When Nb1 W3 (R-3m) is calculated with r2SCAN, from the Fermi surface, the mean intraband plasma frequency is 6.78 eV.